monoclinic ZrO2 in P21/c, zirconium-site tantalum next to an oxygen-site vacancy (Ta_Zr–V_O), charge 0, spin 1/2, on the O site with 4 Zr at a mean 2.21 Å, about C1 symmetry, nucleus: Ta with 6 O at 2.03 to 2.22 Å, part of the defect and with the most spin
functional: DFT-HSE06
remark: transition-metal guests' couplings missed their lab check; the orbital term is left out, and may be large; the isotropic part lacks core polarization; in a test radical the isotropic part was over 25% off the all-electron value
¹⁸¹Ta anisotropic hyperfine parameter b (A∥ = a + 2b): -55.2 MHz

HfO2 in Pca21, Ta on Hf's site next to Zr on Hf's site, charge 0, spin 1/2, about C1 symmetry, nucleus: Ta with 7 O at 2.02 to 2.26 Å, part of the defect and with the most spin
functional: DFT-HSE06
remark: transition-metal guests' couplings missed their lab check; the electron may be partly the host's own; the orbital term is left out, and may be large; the isotropic part lacks core polarization; in a test radical the isotropic part was over 25% off the all-electron value
¹⁸¹Ta anisotropic hyperfine parameter b (A∥ = a + 2b): -75.2 MHz

ZrHfO4 in Pc, hafnium-site tantalum next to an interstitial hydrogen atom (Ta_Hf–H_i), polar orthorhombic phase, Hf and Zr in alternate (001) planes, charge -1, spin 1/2, about C1 symmetry, nucleus: Ta with 1 H at 1.82 Å and 7 O at 2.01 to 2.75 Å, part of the defect and with the most spin
functional: DFT-HSE06
remark: transition-metal guests' couplings missed their lab check; the orbital term is left out, and may be large; the isotropic part lacks core polarization; in a test radical the isotropic part was over 25% off the all-electron value
¹⁸¹Ta anisotropic hyperfine parameter b (A∥ = a + 2b): 52.4 MHz